First-principles data

TaV₂O₆ (P1) by r2SCAN+U and HSE06 → strongest infrared line wavenumber 586 1/cm, maximum IR mode intensity 2234 km/mol, sum of infrared (IR) band intensities 12454 km/mol, highest longitudinal-optic (LO) polar mode frequency 918 1/cm
Sr2GaAlSe5 (Cmc21), at 300 K by r2SCAN+rVV10 → lattice thermal conductivity (κl) along [100] 2.2 W/(m K), lattice thermal conductivity along the b axis 0.70 W/(m K), c-axis lattice thermal conductivity 0.93 W/(m K)
Ag3PO4 (C2/c), holes by HSE06 + spin-orbit coupling → thermopower S with 1e+18 carriers/cm³ at 900 K 740 uV/K, thermopower S with 1e+19 carriers/cm³ at 900 K 542 uV/K, thermopower S with 1e+20 carriers/cm³ at 900 K 344 uV/K, thermopower S with 1e+21 carriers/cm³ at 900 K 150 uV/K
La₂O (P4/mmm) by r2SCAN → rms vibrational amplitude of lanthanum along a single axis at T = 0 K 0.040 Å, rms vibrational amplitude of oxygen along a single axis at T = 0 K 0.065 Å